{"compound": "YZrCo2", "space_group": "P4/mmm, No. 123", "method": "LDA", "density of states within about 0.2 eV of the Fermi level [states/eV per atom]": 0.920, "mean Fermi velocity [10⁵ m/s]": 2.801, "largest spin moment on one atom [μB]": 0.000}